Calculated properties

aqueous cleavage of the Si-C bond of SiF3-CH2Cl (a cluster model of a low-k film, as made or after a plasma) by F⁻, 3 additional explicit water molecules, 1 M etchant, associative mechanism
functional: ωB97M-V/SMD//B3LYP-D4
remark: this method missed its lab check; no saddle was found, so a constrained structure stands in for it
Gibbs free energy of the first transition state (Si-F bond formation) relative to the separated reactants at 25 °C: 29.3 kJ mol⁻¹

breaking by OH⁻, in water, of the Ge-Ge bond of a corner GeH-Ge on a ten-atom germanium cage capped with H (a (111)-face cluster model of germanium), 3 additional explicit water molecules, 1 M etchant, direct pathway without adduct formation
functional: ωB97M-V/C-PCM//B3LYP-D4
remark: this method missed its lab check; no saddle was found, so a constrained structure stands in for it
ΔG‡ of the first step (concerted Ge–O formation and Ge–Ge cleavage) measured from the separated reactants at 25 °C: 77.1 kJ mol⁻¹

wet-etch cleavage of the Si-C bond of SiF3-CF3 by HF in water (cluster stand-in for an as-deposited or plasma-exposed low-k film), 3 additional explicit water molecules, 1 M etchant, associative mechanism
functional: ωB97M-V/SMD//B3LYP-D4
remark: this method missed its lab check; no saddle was found, so a constrained structure stands in for it; in ωB97M-V/SMD it lies below a neighboring minimum, so is no barrier from that side
relative Gibbs free energy of TS1 (Si-F bond forming and 2 H transfers, 25 °C, separated reactants set to zero): 30.9 kJ mol⁻¹

reaction SiH(OSiH3)2-SiH3 + OH⁻ (Si-Si cleavage, aqueous, Si native oxide cluster model), 3 additional explicit water molecules, 1 M etchant, associative mechanism
functional: LC-ωPBE-D3(BJ)/SMD//B3LYP-D4
remark: this method missed its lab check
ΔG‡(TS1) vs. separated reactants (Si–O formation + H transfer, 25 °C): 41.9 kJ mol⁻¹

Si–O bond cleavage in the hafnium silicate cluster model Si(OH)3–OHf(OH)3 by F⁻ in aqueous solution, 3 additional explicit water molecules, 1 M etchant, associative mechanism
functional: ωB97M-V/C-PCM//B3LYP-D4
remark: this method missed its lab check; includes the metal's uptake of water; the metal may hold too few waters; forms with a further bridge, which can be much lower, were left out
Gibbs free energy of the first transition state (Si-F bond formation) relative to the separated reactants at 25 °C: -40.5 kJ mol⁻¹
Gibbs free energy at 25 °C of adduct intermediate Int1 referenced to the infinitely separated reactants: -46.1 kJ mol⁻¹
free energy of the second transition state (2 hydrogen transfers) with respect to the isolated reactants at 25 °C: -15.4 kJ mol⁻¹
free energy of intermediate 2 (an adduct) with respect to the isolated reactants at 25 °C: -50.8 kJ mol⁻¹
Gibbs free energy change from the isolated reactants to transition state 3 (silicon–oxygen bond scission) at 25 °C: -30.4 kJ mol⁻¹

Si-N bond breaking by F⁻(aq) in SiBN modeled as a SiF3-NHBH2 cluster, 3 additional explicit water molecules, 1 M etchant, associative mechanism
functional: LC-ωPBE-D3(BJ)/SMD//B3LYP-D4
remark: this method missed its lab check; no saddle was found, so a constrained structure stands in for it
Gibbs free energy of the first transition state (Si-F bond formation) relative to the separated reactants at 25 °C: 25.3 kJ mol⁻¹

attack by the O atom of aqueous NH2OH on ZrO2 (modeled by the Zr(OH)3-OZr(OH)3 cluster) with rupture of the Zr–O bond, with 3 extra explicit water molecules and 1 M etchant, route where the new group first attaches to the metal
functional: r2SCAN-D4/SMD//B3LYP-D4
remark: this method missed its lab check; in ωB97M-V/SMD it lies below a neighboring minimum, so is no barrier from that side; includes the metal's uptake of water; the metal may hold too few waters; forms with a further bridge, which can be much lower, were left out
ΔG‡(TS1) vs. separated reactants (Zr–O formation + H transfer, 25 °C): -54.3 kJ mol⁻¹

F⁻-induced Si–H bond scission in the SiGe model cluster SiH(GeH3)(OH)–H in water, 3 additional explicit water molecules, 1 M etchant, associative mechanism
functional: LC-ωPBE-D3(BJ)/SMD//B3LYP-D4
remark: this method missed its lab check; no saddle was found, so a constrained structure stands in for it
Gibbs free energy of the first transition state (Si-F bond formation) relative to the separated reactants at 25 °C: 50.2 kJ mol⁻¹
Gibbs energy of the Si–H cleavage transition state (TS2) at 25 °C measured from the reactants at infinite separation: 93.3 kJ mol⁻¹

rupture of the Hf-O bond in Hf(OH)3-OTi(OH)3, a doped or mixed HfO2 cluster model, by H3PO4 (aq), with 3 extra explicit water molecules and 1 M etchant, route where the new group first attaches to the metal
functional: r2SCAN-D4/SMD//B3LYP-D4
remark: this method missed its lab check; includes the metal's uptake of water; the metal may hold too few waters; forms with a further bridge, which can be much lower, were left out
Gibbs free energy of the first transition state (Hf-O bond formation) relative to the separated reactants at 25 °C: -47.9 kJ mol⁻¹
relative Gibbs energy of TS2 (hydrogen transfer, 25 °C, separated reactants as zero): -72.9 kJ mol⁻¹
relative Gibbs energy ΔG of INT2 (bond uncleaved, incoming non-water group bound to the metal, 25 °C, separated reactants as zero): -92.0 kJ mol⁻¹
Gibbs free energy change from the isolated reactants to transition state 3 (hafnium–oxygen bond scission) at 25 °C: -37.1 kJ mol⁻¹

Ge–Ge bond-breaking reaction of N(CH3)4⁺/OH⁻ with GeH(GeH3)2-GeH3, a cluster model for germanium, in water, 3 additional explicit water molecules, 1 M preassociated etchant, direct pathway without adduct formation
functional: PBE0-D3(BJ)/SMD//B3LYP-D4
remark: this method missed its lab check; no saddle was found, so a constrained structure stands in for it
ΔG‡ of the first step (concerted Ge–O formation and Ge–Ge cleavage) measured from the separated reactants at 25 °C: 95.1 kJ mol⁻¹

aqueous cleavage of the Sn-O bond of Sn(OH)3-OSn(OH)2CH3 (a cluster model of a tin-oxo resist) by HF with H3O⁺, 3 additional explicit water molecules, 1 M preassociated etchant, incoming ligand binds to the metal first
functional: ωB97M-V/SMD//B3LYP-D4
remark: this method missed its lab check; includes the metal's uptake of water; the metal may hold too few waters; forms with a further bridge, which can be much lower, were left out
ΔG‡(TS1) vs. separated reactants (Sn–F formation + H transfer, 25 °C): -55.4 kJ mol⁻¹
Gibbs energy with respect to the infinitely separated reactants of the intermediate with the bond intact and a new group other than water coordinated to the metal at 25 °C: -126.0 kJ mol⁻¹
Gibbs energy of the Sn–O cleavage transition state (TS2) at 25 °C measured from the reactants at infinite separation: -77.6 kJ mol⁻¹
ΔG(separated reactants → product complex) at 25 °C: -104.3 kJ mol⁻¹

Si–Si bond oxidation in Si(SiH3)2F-SiH3 (Si cluster model) by aqueous ClO⁻, microsolvated by 3 additional H2O, c(etchant) = 1 mol/L, oxidation in multiple steps
functional: LC-ωPBE-D3(BJ)/SMD//B3LYP-D4
remark: this method missed its lab check; no saddle was found, so a constrained structure stands in for it
Gibbs free energy of the first transition state (Si-O bond formation) relative to the separated reactants at 25 °C: 39.0 kJ mol⁻¹

Si–O bond scission in Si(OSiH3)F2-OSiH3, a molecular model of SiO2, via acidic hydrolysis with H3O⁺ in water, 1 further explicit water, etchant at 1 mol/L, associative path
functional: PBE0-D3(BJ)/SMD//B3LYP-D4
remark: this method missed its lab check; in ωB97M-V/SMD it lies below a neighboring minimum, so is no barrier from that side; with so few waters the separated reactants lie too high, so the etchant seems too reactive
Gibbs free energy of the first transition state (Si-O bond formation) relative to the separated reactants at 25 °C: 91.8 kJ mol⁻¹

Ge-Ge bond oxidation of GeH2(OH)-GeH3 (germanium cluster model) by H2O2 with HCl in aqueous solution, multi-step oxidation pathway, 3 extra explicit waters, 1 mol L⁻¹ pre-associated etchant
functional: PBE0-D3(BJ)/SMD//B3LYP-D4
remark: this method missed its lab check; no saddle was found, so a constrained structure stands in for it
Gibbs free energy of the first transition state (Ge-O bond formation) relative to the separated reactants at 25 °C: 23.6 kJ mol⁻¹

aqueous scission of the Si-Si bond in SiHF-Si by HF together with H3O⁺ on the edge of a 10-atom silicon cage terminated with H, a cluster model of Si (100), microsolvated by 3 additional H2O, c(preassociated etchant) = 1 mol/L, associative path
functional: LC-ωPBE-D3(BJ)/SMD//B3LYP-D4
remark: this method missed its lab check; in ωB97M-V/SMD it lies below a neighboring minimum, so is no barrier from that side
ΔG‡(TS1) vs. separated reactants (Si–F formation + H transfer, 25 °C): 45.4 kJ mol⁻¹

water-induced Si–O bond rupture facilitated by aqueous H3PO4 in the organosilicate low-k model compound Si(CH3)(OH)2-OH, 3 additional explicit water molecules, 1 M etchant, associative mechanism
functional: ωB97M-V/SMD//B3LYP-D4
remark: this method missed its lab check; in ωB97M-V/SMD it lies below a neighboring minimum, so is no barrier from that side
relative Gibbs free energy of TS1 (Si-O bond forming and 2 H transfers, 25 °C, separated reactants set to zero): 75.6 kJ mol⁻¹

Si–O bond scission in Si(GeH3)3-OH, a molecular model of SiGe, via acidic hydrolysis with H3O⁺ in water, 3 additional explicit water molecules, 1 M etchant, associative mechanism
functional: ωB97M-V/SMD//B3LYP-D4
remark: this method missed its lab check; in ωB97M-V/SMD it lies below a neighboring minimum, so is no barrier from that side; probably too high, as the hydronium must stay beside the bond
ΔG‡(TS1) vs. separated reactants (Si–O formation + H transfer, 25 °C): 58.6 kJ mol⁻¹
ΔG‡ of the second TS (Si–O scission with H transfer, 25 °C) measured from the separated reactants: 59.6 kJ mol⁻¹

aqueous hydrolysis of the Si–N bond in the silicon nitride cluster model Si(NH2)3–N(SiH3)2, assisted by acetic acid, 3 additional explicit water molecules, 1 M etchant, associative mechanism
functional: r2SCAN-D4/SMD//B3LYP-D4
remark: this method missed its lab check; no saddle was found, so a constrained structure stands in for it
Gibbs free energy of the first transition state (Si-O bond formation) relative to the separated reactants at 25 °C: 17.4 kJ mol⁻¹

the aqueous oxidation of the Ge-H bond of Ge(GeH3)F2-H (a cluster model of germanium) by peracetic acid, 3 further explicit waters, etchant at 1 mol/L, multistep oxidation
functional: ωB97M-V/SMD//B3LYP-D4
remark: this method missed its lab check; in ωB97M-V/SMD it lies below a neighboring minimum, so is no barrier from that side
ΔG‡(TS1) vs. separated reactants (Ge–O formation + H transfer, 25 °C): 33.7 kJ mol⁻¹

aqueous HF/HCl etching of the B–O bond of BF2-OSi(OH)3 (borosilicate glass cluster model), microsolvated by 3 additional H2O, c(preassociated etchant) = 1 mol/L, associative path
functional: ωB97M-V/C-PCM//B3LYP-D4
remark: this method missed its lab check; no saddle was found, so a constrained structure stands in for it
ΔG‡(TS1) vs. separated reactants (B–F formation + H transfer, 25 °C): 20.1 kJ mol⁻¹
Gibbs free energy change from the isolated reactants to transition state 3 (boron–oxygen bond scission) at 25 °C: 35.1 kJ mol⁻¹

wet-chemical step in which aqueous HF2⁻ breaks the Si-Br bond on post-halogen-etch silicon (modeled as the cluster Si(SiH3)3-Br), 4 additional explicit water molecules, 1 M etchant, associative mechanism
functional: ωB97M-V/C-PCM//B3LYP-D4
remark: this method missed its lab check; no saddle was found, so a constrained structure stands in for it; in ωB97M-V/SMD it lies below a neighboring minimum, so is no barrier from that side
Gibbs free energy of the first transition state (Si-F bond formation) relative to the separated reactants at 25 °C: 18.4 kJ mol⁻¹

the aqueous cleavage of the Si-O bond of Si(GeH3)3-OH (a cluster model of SiGe) by water, 3 further explicit waters, in pure water, associative path
functional: ωB97M-V/C-PCM//B3LYP-D4
remark: this method missed its lab check; in ωB97M-V/SMD it lies below a neighboring minimum, so is no barrier from that side; the vibrations don't confirm a saddle
ΔG‡(TS1) vs. separated reactants (Si–O formation + H transfer, 25 °C): 87.8 kJ mol⁻¹

HF-induced splitting of SiF3-NHCH3 (SiCN model cluster) at its Si–N bond with H3O⁺ as co-reactant under aqueous conditions, microsolvated by 3 additional H2O, c(preassociated etchant) = 1 mol/L, associative path
functional: r2SCAN-D4/SMD//B3LYP-D4
remark: this method missed its lab check; no saddle was found, so a constrained structure stands in for it; in ωB97M-V/SMD it lies below a neighboring minimum, so is no barrier from that side
Gibbs free energy of the first transition state (Si-O bond formation) relative to the separated reactants at 25 °C: 33.3 kJ mol⁻¹

Si-O bond breaking by F⁻(aq) in SiO2 modeled as a SiF3-OSi(OH)3 cluster, 2 additional explicit water molecules, 1 M etchant, associative mechanism
functional: ωB97M-V/SMD//B3LYP-D4
remark: this method missed its lab check; no saddle was found, so a constrained structure stands in for it
Gibbs free energy of the first transition state (Si-F bond formation) relative to the separated reactants at 25 °C: 3.2 kJ mol⁻¹